GGA-PBEsol predicts that Ga2AlB2N5 (R3m) has a hole effective mass (harmonic mean over directions) of 0.716 m0, a Voigt–Reuss–Hill shear modulus of 105.3 GPa, a Young's modulus (Voigt–Reuss–Hill average) of 274.6 GPa, a C11 of 346.6 GPa and a C12 of 203.8 GPa.
mBEEF predicts that SrHgC2O6 (R-3) has a hole effective mass (harmonic mean over directions) of 2.139 m0.
r²SCAN gives n = 2 Ruddlesden–Popper Ba3Hf2S7 a hole effective mass (harmonic mean over directions) of 0.822 m0.
r²SCAN gives GaAlS3 (Cc) a hole effective mass (harmonic mean over directions) of 1.421 m0, a Voigt–Reuss–Hill shear modulus of 26.00 GPa, a Young's modulus (Voigt–Reuss–Hill average) of 63.33 GPa, a ν (Hill average) of 0.218, a longitudinal sound velocity vl (polycrystalline) of 4.965 km/s and a shear sound speed (polycrystalline) of 2.981 km/s.
GGA-PBEsol predicts that NaLiTe (P4/nmm) (remark: doubtful) has a hole effective mass (harmonic mean over directions) of 0.457 m0.
AM05 gives RbLi2ScAs2 (P-3m1) a hole effective mass (harmonic mean over directions) of 0.452 m0.
GGA-PBEsol gives KNaLiVSe4 (I-4) (remark: doubtful: two programs disagree under PBEsol) a hole effective mass (harmonic mean over directions) of 2.026 m0.
HLE16 gives Zr2Rh2AsP (P-4m2) a hole effective mass (harmonic mean over directions) of 0.357 m0.
EV93 gives Li2AuCl (Fm-3m) a hole effective mass (harmonic mean over directions) of 0.307 m0.
r2SCAN+D3(BJ) gives Si3CN4 (Pm) a hole effective mass (harmonic mean over directions) of 0.613 m0, an ω_max(Γ) of the simulation cell of 1111 cm-1 and a mixing energy relative to CN and SiN in the Pnnm structure of 176.8 meV/atom.
r²SCAN predicts that CuAlI4 (I-4) (remark: doubtful) has a hole effective mass (harmonic mean over directions) of 1.406 m0.
GGA-PBEsol predicts that Mg2Zn2CdS5 (Cm) has a hole effective mass (harmonic mean over directions) of 0.665 m0, a Voigt–Reuss–Hill shear modulus of 22.94 GPa, a Young's modulus (Voigt–Reuss–Hill average) of 61.63 GPa, an ω_max(Γ) of the simulation cell of 362.6 cm-1, a mixing energy relative to Mg2Zn3S5 and Mg2Cd3S5 in the Imm2 structure of 3.721 meV/atom and a ν (Hill average) of 0.343.
r²SCAN gives ordered Cs0.4Rb0.6H (C2/m) (remark: doubtful) a hole effective mass (harmonic mean over directions) of 1.196 m0.
GGA-PBEsol gives Ag2SbAlSe4 (I-4) a hole effective mass (harmonic mean over directions) of 0.534 m0.
vdW-DF3-opt1 predicts that Al3GaS4Se2 (Cm) (remark: doubtful) has a hole effective mass (harmonic mean over directions) of 0.772 m0.
r²SCAN gives half-Heusler HfPtGe (F-43m) a hole effective mass (harmonic mean over directions) of 0.306 m0.